SiH(CH3)3* → Si(CH3)3* + H* step on ruthenium(0001) carrying 3.1 preadsorbed N,N'-dimethylacetamidinate (Me-amd) ligands per nm², 1.59 nm² cell, Me-amd: N,N'-dimethylacetamidinate / rev-vdW-DF2 (remark: this method missed its lab check on clean surfaces' barriers; the barrier may be too high, as the path starts above the reactants' lowest state) / activation barrier relative to the adsorbed reactant: 1.14 eV / TS energy vs. gas-phase reactant: 0.75 eV
CH3CH2OH(ads) → CH2CH2OH(ads) + H(ads) on Ir(111) with 1.9 nm⁻² of preadsorbed hexafluoroacetylacetonate, 1.61 nm² cell, hfac: hexafluoroacetylacetonate / r²SCAN+rVV10//rev-vdW-DF2 (remark: the same calculation in rev-vdW-DF2 missed its lab check on clean surfaces' barriers) / activation barrier relative to the adsorbed reactant: 0.63 eV / reverse activation barrier from the separately adsorbed products: 0.79 eV
elementary step SiIOCH(CH2N(CH3)2)(CH3)* → I* + SiOCH(CH2N(CH3)2)(CH3)* on Ni/Si-terminated NiSi(010), axis setting b < a < c / rev-vdW-DF2 (remark: this method missed its lab check) / activation barrier relative to the adsorbed reactant: 0.23 eV
decomposition of adsorbed CHCCHCCO to adsorbed CHCCHC and adsorbed CO on the Rh(100) surface / optB88-vdW//rev-vdW-DF2 (remark: the same calculation in rev-vdW-DF2 missed its lab check) / activation barrier relative to the adsorbed reactant: 0.62 eV / TS energy vs. gas-phase reactant: -4.98 eV
SiH3Cl* → SiH2Cl* + H* on the Si-terminated TaSi2(10-12) surface with 3.9 N(CH3)2/nm² preadsorbed, surface cell area 1.53 nm² / RPBE//rev-vdW-DF2 (remark: a pose with a barely broken bond is lower; an adsorbed state may be short-lived; the saddle has no imaginary mode on a rigid slab; the layer rearranges into a higher form than its reference, and a lower one may exist; the reactant is unbound in this method, so this means little) / activation barrier relative to the adsorbed reactant: 0.62 eV
PF* dissociation to F* and P* on the Al/Ru-terminated RuAl(110) surface / optB88-vdW//rev-vdW-DF2 (remark: the same calculation in rev-vdW-DF2 missed its lab check) / activation barrier relative to the adsorbed reactant: 0.04 eV
the reaction Hf(N(CH3)2)3(NH2)(Cp)* → Hf(N(CH3)2)3(Cp)* + NH2* on Hf/N-terminated HfN(100) / RPBE//rev-vdW-DF2 (remark: only an estimate, as no saddle converged) / activation barrier relative to the adsorbed reactant: 0.83 eV
Cl transfer from Al(CH3CH(CH2)CH3)Cl* to the Al-terminated D023-ZrAl3(110) surface, forming Al(CH3CH(CH2)CH3)* + Cl* / rev-vdW-DF2 (remark: this method missed its lab check) / activation barrier relative to the adsorbed reactant: 0.13 eV
the reaction Ta(CH3)3Cl2* → Ta(CH2)(CH3)2Cl2* + H* on Al-terminated Al3Ta(110) precovered with 17.2 Al per nm², 1.4 nm² cell / rev-vdW-DF2 (remark: this method missed its lab check on clean surfaces' barriers; the barrier may be too high, as the path starts above the reactants' lowest state; a lower path, on which other bonds change too, may exist) / activation barrier relative to the adsorbed reactant: 1.37 eV / TS energy vs. gas-phase reactant: 0.88 eV
the reaction CHOH* → COH* + H* on Mo/Si-terminated tetragonal MoSi2(110) / RPBE//rev-vdW-DF2 / activation barrier relative to the adsorbed reactant: 0.27 eV
MoOBr3(a) → MoOBr2(a) + Br(a) on the Si-terminated (110) face of Mo5Si3 / rev-vdW-DF2 (remark: this method missed its lab check; the barrier may be too low, as DFT didn't follow the whole path) / activation barrier relative to the adsorbed reactant: 0.25 eV
Co(CH2CHCH2)(CO)3(ads) → Co(CH2CHCH2)(CO)2(ads) + CO(ads) on CoSi2(111) (Si termination, Si precoverage 16.1 nm⁻²), surface cell area 1.49 nm² / rev-vdW-DF2 (remark: this method missed its lab check on clean surfaces' barriers; the barrier may be too high, as the path starts above the reactants' lowest state; only an estimate, as no saddle converged) / activation barrier relative to the adsorbed reactant: 0.90 eV / TS energy vs. gas-phase reactant: -0.06 eV
the reaction SiH2SiH2* → 2 SiH2* on Si/Ti-terminated Ti5Si3(0001) / optB88-vdW//rev-vdW-DF2 (remark: the same calculation in rev-vdW-DF2 missed its lab check; the program warned about an electronic state) / activation barrier relative to the adsorbed reactant: 0.80 eV
the reaction Ni(CH2CHCH)(Cp)* → Ni(Cp)* + CH2CHCH* on Al-terminated Ni2Al3(10-11) / r²SCAN+rVV10//rev-vdW-DF2 (remark: the same calculation in rev-vdW-DF2 missed its lab check) / activation barrier relative to the adsorbed reactant: 0.13 eV
dissociation of adsorbed SiH3SiH into adsorbed SiH3 and SiH on Si-terminated ZrSi2(021) (lattice parameters c < a < b) / rev-vdW-DF2 (remark: this method missed its lab check; a bond is so stretched that an adsorbate may be little more than its pieces; the barrier may be far too high, as the path may not begin at the reactant's lowest pose; the path may not begin at the reactant's pose) / activation barrier relative to the adsorbed reactant: 0.54 eV
surface reaction HCOOH* → HCO* + OH* on Mo(321) precovered with 2.4 (Cp)/nm², surface cell area 1.67 nm² / r²SCAN+rVV10//rev-vdW-DF2 (remark: the same calculation in rev-vdW-DF2 missed its lab check on clean surfaces' barriers; the layer has a lower arrangement that the search missed) / activation barrier relative to the adsorbed reactant: 0.17 eV
reaction Al(CH3CH(CH2)CH3)(Cp)* → Al(Cp)* + CH3CH(CH2)CH3* on Al/Cu-terminated θ-CuAl2(101) / rev-vdW-DF2 (remark: this method missed its lab check) / activation barrier relative to the adsorbed reactant: 0.65 eV
the reaction CC(O)CHC(CF2)O* → CC(O)CHC(CF)O* + F* on Al/Cu-terminated η2-CuAl(001) (axes b < c < a) / optB88-vdW//rev-vdW-DF2 (remark: the same calculation in rev-vdW-DF2 missed its lab check; the surface itself rearranges) / activation barrier relative to the adsorbed reactant: 0.12 eV
SiCl4* → SiCl3* + Cl* on O-precovered, Si-terminated tetragonal WSi2(112) (12.1 O/nm²), surface cell area 1.24 nm² / rev-vdW-DF2 (remark: this method missed its lab check on clean surfaces' barriers; the surface itself rearranges; the barrier may be too high, as the path starts above the reactants' lowest state; the layer rearranges into a higher form than its reference, and a lower one may exist; may include a further rebuilding of the surface; the barrier may be too low, as DFT didn't follow the whole path) / activation barrier relative to the adsorbed reactant: 2.08 eV
the reaction CH3CHCH2* → CH2CHCH2* + H* on Ni-terminated δ-Ni2Si(100) (axes b < a < c) precovered with 13.4 Si per nm², 1.05 nm² cell / RPBE//rev-vdW-DF2 (remark: the surface itself rearranges; the barrier may be too high, as the path starts above the reactants' lowest state) / activation barrier relative to the adsorbed reactant: 1.37 eV / reverse activation barrier from the separately adsorbed products: 1.33 eV
the reaction Ni(CH3N(CH2)CH2CH(CH3)O)(dmap)* → Ni(dmap)* + CH3N(CH2)CH2CH(CH3)O* on Ni(111), dmap: 1-dimethylamino-2-propoxide / r²SCAN+rVV10//rev-vdW-DF2 (remark: the same calculation in rev-vdW-DF2 missed its lab check; its magnetic state may differ from rev-vdW-DF2's; the barrier may be too low, as DFT didn't follow the whole path) / activation barrier relative to the adsorbed reactant: 0.66 eV
reaction Ti(N(CH3)2)2Cl2* → Ti(N(CH3)2)Cl2* + N(CH3)2* on Si/Ti-terminated C54-TiSi2(131) (axes a < b < c) / RPBE//rev-vdW-DF2 (remark: it probably has a faster way to split) / activation barrier relative to the adsorbed reactant: 0.45 eV / TS energy vs. gas-phase reactant: -0.46 eV
dissociation of adsorbed H2 into 2 H adatoms on the Al-terminated NiAl(100) surface / optB88-vdW//rev-vdW-DF2 (remark: the same calculation in rev-vdW-DF2 missed its lab check) / activation barrier relative to the adsorbed reactant: 0.22 eV / TS energy vs. gas-phase reactant: 0.17 eV
the reaction SiH3N(CH3)2* → SiH2N(CH3)2* + H* on Si-terminated Mo3Si(110) precovered with 14.8 F per nm², 1.35 nm² cell / r²SCAN+rVV10//rev-vdW-DF2 (remark: the same calculation in rev-vdW-DF2 missed its lab check on clean surfaces' barriers; the surface itself rearranges; the layer rearranges into a lower form than its reference; an adsorbed state may be short-lived; it may split as it lands; counts from the reactant's rearranged layer; the top may be too high, as its layer is in a higher form than the reactant's; may include a further rebuilding of the surface; the saddle is mainly another motion than the bond's breaking) / activation barrier relative to the adsorbed reactant: 0.79 eV
CF4* dissociation to CF3* + F* at the (110) surface of tungsten / r²SCAN+rVV10//rev-vdW-DF2 (remark: the same calculation in rev-vdW-DF2 missed its lab check) / activation barrier relative to the adsorbed reactant: 1.26 eV / TS energy vs. gas-phase reactant: 1.05 eV
PFO* dissociation to PO* + F* at the (111) surface of platinum / r²SCAN+rVV10//rev-vdW-DF2 (remark: the same calculation in rev-vdW-DF2 missed its lab check) / activation barrier relative to the adsorbed reactant: 1.24 eV